First-principles data

formula  symmetry  system  method  result
NbNi3  -  (0001) film, about 13 Å thick, with Ta for the outermost Nb  r²SCAN  work function φ 5.0 eV
Y$_{3}$Ni$_{2}$CuAl$_{3}$ (10$\bar{1}$0)  P$\bar{6}$2m  6.0 Å thick film  r²SCAN  nearest-neighbor distance averaged over all atoms 2.623 angstrom; distance between the top and bottom atomic planes of the slab 4.716 angstrom; min. internuclear distance 2.535 angstrom
Hg$_{2}$Zn$_{3}$Se$_{2}$Te$_{3}$ (11$\bar{2}$0)  R3m  4.3 Å thick film  GGA-PBEsol  calculated E$_{g}$^dir 1.691 eV
Sc8MnFeAl6  I4/mmm  -  PET-OMat-S (machine-learned potential)  formation enthalpy -0.4 eV per atom
CuSnSb$_{2}$  I$\bar{4}$2d  -  PET-OMAD-S (machine-learned potential)  frequency of the lowest Γ-point optical mode (negative values denote imaginary frequencies) 34.80 cm-1
YInSe$_{3}$ (010)  P2$_{1}$/m  6.2 Å thick film  GGA-PBEsol  electron affinity (EA) 3.6 eV
Mg$_{4}$Cu$_{2}$Zn (0001)  R$\bar{3}$m  21.1 Å thick film  r²SCAN  work function φ 3.3 eV
BaMg$_{2}$Ga$_{6}$  Immm  potassium on the barium site, 1 of 4 replaced  r2SCAN+D3(BJ)-ATM  ΔE$_{sub}$ 1.5 eV